Calculated properties

formula	symmetry	theory	result	experiment
BeP2O6	C2/m	DFT-r2SCAN	ion-clamped dielectric constant 2.03	-
TlLuTe2	R-3m, #166	r2SCAN+rVV10	density 7.94 g/cc; formation energy with respect to competing phases -51 meV per atom; cohesive energy E_c 4.12 eV/atom	density 7.73 g/cm³ (α-NaFeO2 type, X-ray density)
BaPt	Pnma, #62	DFT-r2SCAN	magnetic moment 0.00 μ_B/atom	-
NaBiTe2	R-3m, #166	DFT-HSE06	theoretical E_g^dir 1.90 eV; density 6.17 g/cc; formation energy with respect to competing phases -49 meV per atom	-